First-principles data

compound & space group & case & functional & remark & result \\
\hline
D03 Cu$_3$Al & - & (001) top surface, current along [110], single crystal with fully diffuse surfaces & r2SCAN + a Boltzmann size-effect model & not checked against measurements; its bulk resistivity comes from a calculation that missed its lab check; the phonons aren't converged; the lattice has imaginary phonons at 295 K in one or more functionals & ρ(295 K) of a square wire, w = h = 5 nm 20.2 μΩ·cm; ρ(295 K) of a square wire, w = h = 10 nm 12.0 μΩ·cm; ρ(295 K) of a square wire, w = h = 20 nm 7.93 μΩ·cm \\
D023 Al3Zr & I4/mmm & (111) top surface, current in that plane and perpendicular to [1-10], single crystal with fully diffuse surfaces, D023 structure & r2SCAN + a Boltzmann size-effect model & not checked against measurements; its bulk resistivity comes from a calculation that missed its lab check & ρ(295 K) of a square wire, w = h = 5 nm 92.4 μΩ·cm; ρ(295 K) of a square wire, w = h = 10 nm 54.1 μΩ·cm; ρ(295 K) of a square wire, w = h = 20 nm 34.6 μΩ·cm \\
MnP-type NiSi & - & (001) top surface, current along [010], single crystal with fully diffuse surfaces & r2SCAN + a Boltzmann size-effect model & not checked against measurements; its bulk resistivity comes from a calculation that missed its lab check & ρ(295 K) of a square wire, w = h = 5 nm 34.0 μΩ·cm; ρ(295 K) of a square wire, w = h = 10 nm 21.8 μΩ·cm; ρ(295 K) of a square wire, w = h = 20 nm 15.4 μΩ·cm \\
Pt2CuIn & P4/mmm & (001) top surface, current in that plane and perpendicular to [100], single crystal with fully diffuse surfaces & r2SCAN + a Boltzmann size-effect model & not checked against measurements; its bulk resistivity comes from a calculation that missed its lab check & ρ(295 K) of a square wire, w = h = 5 nm 42.0 μΩ·cm; ρ(295 K) of a square wire, w = h = 10 nm 26.2 μΩ·cm; ρ(295 K) of a square wire, w = h = 20 nm 17.7 μΩ·cm \\
Heusler Cu$_2$ZrAl & - & (110) top surface, current in that plane and perpendicular to [1-10], single crystal with fully diffuse surfaces & r2SCAN + a Boltzmann size-effect model & not checked against measurements; its bulk resistivity comes from a calculation that missed its lab check & ρ(295 K) of a square wire, w = h = 5 nm 32.9 μΩ·cm; ρ(295 K) of a square wire, w = h = 10 nm 25.2 μΩ·cm; ρ(295 K) of a square wire, w = h = 20 nm 21.1 μΩ·cm \\
LuGa3 & Pm-3m & (001) top surface, current in that plane and perpendicular to [100], single crystal with fully diffuse surfaces & r2SCAN + a Boltzmann size-effect model & not checked against measurements; its bulk resistivity comes from a calculation that missed its lab check & ρ(295 K) of a square wire, w = h = 5 nm 31.5 μΩ·cm; ρ(295 K) of a square wire, w = h = 10 nm 21.9 μΩ·cm; ρ(295 K) of a square wire, w = h = 20 nm 17.0 μΩ·cm \\
NbAu2 & P6/mmm & (11-20) top surface, current along [0001], single crystal with fully diffuse surfaces & PBEsol + a Boltzmann size-effect model & not checked against measurements; its bulk resistivity comes from a calculation that missed its lab check; the phonons aren't converged; the lattice has imaginary phonons at 295 K in one or more functionals & ρ(295 K) of a square wire, w = h = 5 nm 14.3 μΩ·cm; ρ(295 K) of a square wire, w = h = 10 nm 12.4 μΩ·cm; ρ(295 K) of a square wire, w = h = 20 nm 11.2 μΩ·cm \\
ZrP & Fm-3m & (110) top surface, current in that plane and perpendicular to [1-10], single crystal with fully diffuse surfaces & r2SCAN + a Boltzmann size-effect model & not checked against measurements; its bulk resistivity comes from a calculation that missed its lab check & ρ(295 K) of a square wire, w = h = 5 nm 38.0 μΩ·cm; ρ(295 K) of a square wire, w = h = 10 nm 33.0 μΩ·cm; ρ(295 K) of a square wire, w = h = 20 nm 30.3 μΩ·cm \\
S-phase Al$_2$CuMg & - & averaged over orientations, single crystal with fully diffuse surfaces & RPBE + a Boltzmann size-effect model & not checked against measurements; its bulk resistivity comes from a calculation that missed its lab check & ρ(295 K) of a square wire, w = h = 5 nm 32.8 μΩ·cm; ρ(295 K) of a square wire, w = h = 10 nm 19.9 μΩ·cm; ρ(295 K) of a square wire, w = h = 20 nm 13.3 μΩ·cm; ρ(295 K) of a square wire, w = h = 50 nm 9.25 μΩ·cm \\
NbS & P-6m2 & averaged over orientations, single crystal with fully diffuse surfaces & PBEsol + a Boltzmann size-effect model & not checked against measurements; its bulk resistivity comes from a calculation that missed its lab check & ρ(295 K) of a square wire, w = h = 5 nm 33.2 μΩ·cm; ρ(295 K) of a square wire, w = h = 10 nm 24.7 μΩ·cm; ρ(295 K) of a square wire, w = h = 20 nm 20.6 μΩ·cm; ρ(295 K) of a square wire, w = h = 50 nm 18.3 μΩ·cm \\
D022 TaPd$_3$ & - & (101) top surface, current along [010], single crystal with fully diffuse surfaces & r2SCAN + a Boltzmann size-effect model & not checked against measurements; its bulk resistivity comes from a calculation that missed its lab check & ρ(295 K) of a square wire, w = h = 5 nm 28.0 μΩ·cm; ρ(295 K) of a square wire, w = h = 10 nm 19.2 μΩ·cm; ρ(295 K) of a square wire, w = h = 20 nm 14.2 μΩ·cm \\
FeSi-type PtAl & - & (110) top surface, current in that plane and perpendicular to [001], single crystal with fully diffuse surfaces & r2SCAN + a Boltzmann size-effect model & not checked against measurements; its bulk resistivity comes from a calculation that missed its lab check; leaves out conduction by topological surface states & ρ(295 K) of a square wire, w = h = 5 nm 104 μΩ·cm; ρ(295 K) of a square wire, w = h = 10 nm 63.0 μΩ·cm; ρ(295 K) of a square wire, w = h = 20 nm 42.0 μΩ·cm \\
CaNi$_2$Si$_2$ & I4/mmm, no. 139 & (100) top surface, current in that plane and perpendicular to [010], single crystal with fully diffuse surfaces & r2SCAN + a Boltzmann size-effect model & not checked against measurements; its bulk resistivity comes from a calculation that missed its lab check & ρ(295 K) of a square wire, w = h = 5 nm 26.9 μΩ·cm; ρ(295 K) of a square wire, w = h = 10 nm 19.6 μΩ·cm; ρ(295 K) of a square wire, w = h = 20 nm 15.7 μΩ·cm \\
rock-salt TaC & Fm-3m & averaged over orientations, single crystal with fully diffuse surfaces & RPBE + a Boltzmann size-effect model & not checked against measurements; its bulk resistivity comes from a calculation that missed its lab check; the phonons aren't converged & ρ(295 K) of a square wire, w = h = 5 nm 32.3 μΩ·cm; ρ(295 K) of a square wire, w = h = 10 nm 24.9 μΩ·cm; ρ(295 K) of a square wire, w = h = 20 nm 21.4 μΩ·cm; ρ(295 K) of a square wire, w = h = 50 nm 19.5 μΩ·cm \\
Pd$_2$In$_3$ & P-3m1, no. 164 & (10-11) top surface, current along [-12-10], single crystal with fully diffuse surfaces & r2SCAN + a Boltzmann size-effect model & not checked against measurements; its bulk resistivity comes from a calculation that missed its lab check & ρ(295 K) of a square wire, w = h = 5 nm 32.6 μΩ·cm; ρ(295 K) of a square wire, w = h = 10 nm 20.0 μΩ·cm; ρ(295 K) of a square wire, w = h = 20 nm 13.6 μΩ·cm \\
Ca$_2$MgPd$_2$ & Immm, no. 71 & averaged over orientations, single crystal with fully diffuse surfaces & PBEsol + a Boltzmann size-effect model & not checked against measurements; its bulk resistivity comes from a calculation that missed its lab check & ρ(295 K) of a square wire, w = h = 5 nm 36.2 μΩ·cm; ρ(295 K) of a square wire, w = h = 10 nm 21.6 μΩ·cm; ρ(295 K) of a square wire, w = h = 20 nm 14.1 μΩ·cm; ρ(295 K) of a square wire, w = h = 50 nm 9.58 μΩ·cm \\
LuNi$_2$Si$_2$ & I4/mmm, no. 139 & (110) top surface, current along [1-11], single crystal with fully diffuse surfaces & r2SCAN + a Boltzmann size-effect model & not checked against measurements; its bulk resistivity comes from a calculation that missed its lab check & ρ(295 K) of a square wire, w = h = 5 nm 29.2 μΩ·cm; ρ(295 K) of a square wire, w = h = 10 nm 21.3 μΩ·cm; ρ(295 K) of a square wire, w = h = 20 nm 17.4 μΩ·cm \\
RhSi & Pnma, no. 62 & (110) top surface, current in that plane and perpendicular to [1-10], single crystal with fully diffuse surfaces & r2SCAN + a Boltzmann size-effect model & not checked against measurements; its bulk resistivity comes from a calculation that missed its lab check & ρ(295 K) of a square wire, w = h = 5 nm 120 μΩ·cm; ρ(295 K) of a square wire, w = h = 10 nm 93.9 μΩ·cm; ρ(295 K) of a square wire, w = h = 20 nm 80.9 μΩ·cm \\
MgAg2Cd & Fm-3m & (001) top surface, current along [110], single crystal with fully diffuse surfaces & r2SCAN + a Boltzmann size-effect model & not checked against measurements; its bulk resistivity comes from a calculation that missed its lab check & ρ(295 K) of a square wire, w = h = 5 nm 25.1 μΩ·cm; ρ(295 K) of a square wire, w = h = 10 nm 14.6 μΩ·cm; ρ(295 K) of a square wire, w = h = 20 nm 9.27 μΩ·cm \\
half-Heusler MgCuSn & - & averaged over orientations, single crystal with fully diffuse surfaces & r2SCAN + spin-orbit coupling + a Boltzmann size-effect model & not checked against measurements; its bulk resistivity comes from a calculation that missed its lab check & ρ(295 K) of a square wire, w = h = 5 nm 27.2 μΩ·cm; ρ(295 K) of a square wire, w = h = 10 nm 16.6 μΩ·cm; ρ(295 K) of a square wire, w = h = 20 nm 11.2 μΩ·cm; ρ(295 K) of a square wire, w = h = 50 nm 8.00 μΩ·cm \\
Pt$_7$Cu & Fm-3m, no. 225 & (111) top surface, current along [10-1], single crystal with fully diffuse surfaces & r2SCAN + a Boltzmann size-effect model & not checked against measurements; its bulk resistivity comes from a calculation that missed its lab check & ρ(295 K) of a square wire, w = h = 5 nm 17.7 μΩ·cm; ρ(295 K) of a square wire, w = h = 10 nm 14.0 μΩ·cm; ρ(295 K) of a square wire, w = h = 20 nm 11.9 μΩ·cm \\
α-Ti$_3$SiC$_2$ & - & (10-11) top surface, current along [-12-10], single crystal with fully diffuse surfaces & r2SCAN + a Boltzmann size-effect model & not checked against measurements; its bulk resistivity comes from a calculation that missed its lab check & ρ(295 K) of a square wire, w = h = 5 nm 44.4 μΩ·cm; ρ(295 K) of a square wire, w = h = 10 nm 30.6 μΩ·cm; ρ(295 K) of a square wire, w = h = 20 nm 23.6 μΩ·cm \\
SrCu2Ga & R-3m & (10-10) top surface, current along [-12-10], single crystal with fully diffuse surfaces & r2SCAN + a Boltzmann size-effect model & not checked against measurements; its bulk resistivity comes from a calculation that missed its lab check & ρ(295 K) of a square wire, w = h = 5 nm 24.7 μΩ·cm; ρ(295 K) of a square wire, w = h = 10 nm 17.0 μΩ·cm; ρ(295 K) of a square wire, w = h = 20 nm 13.2 μΩ·cm \\
eta2-CuAl & - & averaged over orientations, single crystal with fully diffuse surfaces & r2SCAN + a Boltzmann size-effect model & not checked against measurements; its bulk resistivity comes from a calculation that missed its lab check & ρ(295 K) of a square wire, w = h = 5 nm 30.3 μΩ·cm; ρ(295 K) of a square wire, w = h = 10 nm 17.6 μΩ·cm; ρ(295 K) of a square wire, w = h = 20 nm 11.1 μΩ·cm; ρ(295 K) of a square wire, w = h = 50 nm 7.21 μΩ·cm \\